Computed values

PBEsol run on InBi2SbTe6, Sb_Bi⁰ (site 1 of 2) in a sheet, supercell of 20 atoms (remark: doubtful) finished: ionization potential = 5.26 eV